r2SCAN predicts that the B1 Cu6 N1 (0001) surface [#164] has an E$_{surf}$ of 0.1 J/m².
r²SCAN+rVV10 predicts that I2 O3 Pb4 [#55] has a shear elastic modulus of 10 GPa and a Young's modulus E of 26 GPa.